| Formula | Symmetry | System | Method | DOS near E$_{F}$ (about ±0.4 eV) [states/eV per atom] |
|---|---|---|---|---|
| rhombohedral Hf$_{6}$TiC$_{4}$N$_{3}$ | #160 | - | PBEsol | 0.223 |
| cubic Pd$_{3}$Cu | #221 | Cd atom occupying a Cu lattice site (Cd$_{Cu}$), sublattice concentration 1/8 | HSE06 | 0.653 |
| tetragonal ZrPd$_{6}$Zn | #123 | neutral Pd-on-Zn antisite (Pd$_{Zn}$), 32-atom host supercell | HSE06 | 0.402 |
| orthorhombic Y$_{2}$FePt$_{3}$Si$_{4}$ | #21 | - | HSE12s | 0.296 |